trigonal ordered Si<sub>0.5</sub>Sn<sub>0.5</sub> (P3m1, trigonal) | DFT (PBEsol) | elastic constant C33: 129.5 GPa | elastic constant C44: 31.48 GPa | Poisson's ratio (Hill average): 0.245 | Vickers hardness (empirical estimate): 5.729 GPa | longitudinal speed of sound in a polycrystal: 4.975 km/s | transverse speed of sound in a polycrystal: 2.891 km/s
trigonal ZrCo<sub>2</sub>Sb<sub>2</sub> (P-3m1, trigonal) | r2SCAN meta-GGA | lattice constant a: 4.320 Å | lattice constant c: 5.636 Å | density: 8.250 g/cm³ | mean distance to the nearest neighbour: 2.586 Å | shortest distance from Sb to its first shell of neighbours: 2.532 Å | longest distance from Sb to its first shell of neighbours: 2.648 Å
monoclinic NiN<sub>4</sub>H<sub>6</sub>O<sub>4</sub> (C2/m, monoclinic) | rev-vdW-DF2 | onset of strong absorption (10 per μm): 2.610 eV | reflectance at 589 nm: 14.82 % | refractive index at 589 nm: 2.250 | extinction coefficient at 589 nm: 0.052 | refractive index at 193 nm: 1.296 | extinction coefficient at 193 nm: 0.159
hexagonal Sc<sub>3</sub>CoAl<sub>3</sub>Ge<sub>2</sub> (P-62m, hexagonal) | DFT (PBEsol) | volume: 16 Å³ per atom
PuNTe (P4/nmm), +1% biaxial strain in the (001) plane | DFT-LDA | density of states within about 0.2 eV of the Fermi level: 1.898 states/eV per atom | spin polarisation near the Fermi level: 77.46 % | largest spin moment on one atom: 3.346 μB
monoclinic Ti<sub>3</sub>V<sub>2</sub>N<sub>4</sub> (C2/m, monoclinic), pressurized to 12 GPa | HISS | density of states within about 0.2 eV of the Fermi level: 0.139 states/eV per atom
orthorhombic monochlorosilane (SiH<sub>3</sub>Cl) (Cmc2<sub>1</sub>, orthorhombic) | rev-vdW-DF2 (remark: doubtful) | hole mass (harmonic mean over directions): 1.802 m_e
CsMg2I5 (C2) | r2SCAN meta-GGA | mean electron effective mass: 0.33 electron masses
C6N4 (P21/c) | MVS | calculated band gap: 2.3 eV
VB4 (Immm) | N12 (remark: without LO-TO splitting) | highest zone-center phonon frequency: 864 cm⁻¹
FeCl4 (I-42m) | DFT-LDA | density of states within about 0.2 eV of the Fermi level: 0.984 states/eV per atom | spin polarisation near the Fermi level: 100 % | largest spin moment on one atom: 3.240 μB
orthorhombic AgAuS (Ima2, orthorhombic), ordered, space group P1, 50% unlike pairs | r2SCAN+D3(BJ) (remark: doubtful: the cells may differ in a second way, such as a distortion that only some of them made, so their differences needn't come from the stated change) | energy relative to the P21/m order: 21.44 meV/atom
Sr2CuP2O8 (C2/m) | HSE06 hybrid DFT | onset of strong absorption (10 per μm): 4.340 eV | reflectance at 589 nm: 5.935 % | refractive index at 589 nm: 1.644 | extinction coefficient at 589 nm: 0.000 | refractive index at 193 nm: 1.648 | extinction coefficient at 193 nm: 0.131
Hf4Fe4Cu2Rh2AlIn3 (Fmm2), +0.5% biaxial strain in the (001) plane | DFT (PBEsol) | longest distance from Al to its first shell of neighbours: 2.638 Å | strain normal to the (001) plane: -0.574 %
Mn5Co6Ge (Immm) | r2SCAN meta-GGA | volume: 11 Å³ per atom
tetragonal MgSn<sub>3</sub>O<sub>4</sub> (I4mm, tetragonal) | HSE06+D3(BJ) | mean electron effective mass: 0.32 electron masses